Simulation summary

Q: What does r²SCAN+rVV10 give for the etch step (*Ge)(*GeH)2GeH + MeOH(g) → (*Ge)(*GeH)2Ge(OCH3) + H2(g) (MeOH replacing H) on Ge(110) with a monolayer of H (one on each outermost Ge atom) (1.36 nm² cell)?
A: The Ge-O distance at the transition state (a bond that the reaction forms) is 2.08 Å, the H-H distance at the transition state (a bond that the reaction forms) is 1.05 Å, the oxygen–hydrogen separation in the transition state for the bond that breaks is 1.18 Å, the germanium–hydrogen separation in the transition state for the bond that breaks is 1.97 Å and the lower limit on the imaginary-mode frequency νi at the saddle point is 1188 cm⁻¹.

Task: estimate the r²SCAN+rVV10 result for the etch step (*Si)GeHF2 + H2O(g) → *SiH + GeHF2(OH)(g) (H2O breaking the last Ge-Si back bond) on Si(111) covered by 1 ML H (one per top Si atom) (1.15 nm² cell).
Answer: Ge-O separation at the saddle point (bond formed in the reaction) 1.89 Å, Si-H separation at the saddle point (bond formed in the reaction) 1.92 Å, oxygen-hydrogen distance in the transition-state geometry, for the bond that breaks 1.16 Å, germanium-silicon distance in the transition-state geometry, for the bond that breaks 3.01 Å and lower bound on the imaginary frequency of the first-order saddle point 991 cm⁻¹